We ran r2SCAN+rVV10 shifted to the HSE06 gap on In2SeS [P3m1] and found that its ordinary refractive index at 589 nm is 3.29 and its c-axis refractive index at 589 nm is 3.31.
We ran r2SCAN+rVV10 shifted to the HSE06 gap on Ag<sub>4</sub>S<sub>8</sub>ScY<sub>3</sub> [R-3m] and found that its ordinary refractive index at 589 nm is 2.81 and its c-axis refractive index at 589 nm is 2.68.